Within r2SCAN+rVV10, a surface O atom (bonded to 2 Hf, and to C of the adsorbate; 0.7 Å below the adsorbate-free surface's top heavy atom) beside intact adsorbed W(CO)6 on hydroxyl-covered monoclinic HfO₂(-111) with OH densities of 2.3 nm⁻² (terminal) and 2.3 nm⁻² (bridging) (adsorption density 0.76 nm⁻²) (remark: a bond of the surface opens) is found to have a minimum O–Hf bond length of 2.11 Å, a d_max(O–Hf) of 2.28 Å and a surface–adsorbate O–C bond length of 1.32 Å.